{"formula": "orthorhombic copper germanium selenide", "case": "selenium-site bismuth (BiSe) (next to 3 Cu and 1 Ge), 1 in 15", "xc": "optB88-vdW", "D(E) averaged from about 0.4 eV below to about 0.4 eV above EF [states/eV per atom]": 0.266}
{"formula": "lanthanum gold aluminum silicide (La2Au3Al4Si2)", "sg": "Cmmm, no. 65", "case": "neutral interstitial boron atom (B_i), 33-atom cell", "xc": "OFR2", "D(E) averaged from about 0.4 eV below to about 0.4 eV above EF [states/eV per atom]": 0.330}
{"formula": "SrNi6P2", "sg": "P4/mmm", "case": "neutral Ni interstitial, 36-atom cell", "xc": "r2SCAN", "D(E) averaged from about 0.4 eV below to about 0.4 eV above EF [states/eV per atom]": 0.889, "spin polarization P close to the Fermi level [%]": -27.45, "largest local spin magnetic moment μ_spin [μ_B]": 0.867}
{"formula": "ZrIn2Al intermetallic", "sg": "I4/mmm, no. 139", "case": "neutral native aluminum interstitial (Al_i), 36-atom cell", "xc": "r²SCAN+SOC", "D(E) averaged from about 0.4 eV below to about 0.4 eV above EF [states/eV per atom]": 0.258}
{"formula": "4Hc-tantalum diselenide", "sg": "P6_3mc, no. 186", "case": "selenium-site tin (SnSe) (site 1 of 4), 1 in 24", "xc": "rVV10", "D(E) averaged from about 0.4 eV below to about 0.4 eV above EF [states/eV per atom]": 0.665}
{"formula": "indium selenide (In5Se8)", "sg": "I-4m2, no. 119", "case": "indium-site lead (PbIn) (6-fold site), 1 in 10", "xc": "optB88-vdW", "remark": "doubtful: the average over energy may be far from the value at the Fermi level itself, and can even change the other way", "D(E) averaged from about 0.4 eV below to about 0.4 eV above EF [states/eV per atom]": 0.628}
{"formula": "Ti5ZnGa2 intermetallic", "sg": "C2/m, no. 12", "xc": "r2SCAN", "D(E) averaged from about 0.4 eV below to about 0.4 eV above EF [states/eV per atom]": 0.908}
{"formula": "CoNi5Cu4 intermetallic", "sg": "P4/mmm, no. 123", "xc": "r2SCAN", "D(E) averaged from about 0.4 eV below to about 0.4 eV above EF [states/eV per atom]": 1.031, "spin polarization P close to the Fermi level [%]": -51.15, "largest local spin magnetic moment μ_spin [μ_B]": 2.026}